Computed values

compound; space group; functional; calculated band gap [eV]
Ta2SnSe4; Imm2, orthorhombic; MS2; 0.00
FeNi5As; P4/mmm, tetragonal; GGA-PBEsol; 0.00